Calculated properties

Ge4SeSTe2, two-dimensional crystal / PET-MAD-S 1.6 (machine-learned potential) (remark: doubtful: it relaxed to a cell whose proportions differ from the given one's by over 8%) / mixing energy relative to isostructural Ge2SeTe and Ge2STe sheets: -0.141 meV/atom